Simulation summary

C6 Cd1 Cs2 Fe1 N6 (No. 225), neutral carbon-on-nitrogen antisite defect, 32-site supercell, all Δμ = 0 relative to the elemental phases by RPBE (remark: doubtful: it includes the strain energy of another functional's geometry) → defect formation enthalpy ΔH$_f$ 4.0 eV
Mn1 Ta2 V3 (No. 166), neutral manganese-on-tantalum antisite defect, 24-site supercell, all Δμ = 0 relative to the elemental phases by PET-OMat-S (machine-learned potential) → defect formation enthalpy ΔH$_f$ 1.3 eV